r2SCAN+rVV10 gives Ge(100)-(2×1) passivated with one H per dimer atom (two per dimer) at an adsorbed HCl coverage of 0.8 per nm² (1.28 nm² cell) (remark: a rebuilt layer, which a real surface needn't reach; from a provisional projection) a mean ICOHP of the intact Ge–Ge back bonds before modification, for surface Ge bonded to 1 Cl of the added atoms of -5.08 eV and a final-state average ICOHP of the unbroken back bonds to Ge of surface Ge atoms having 1 added Cl neighbours of -5.02 eV.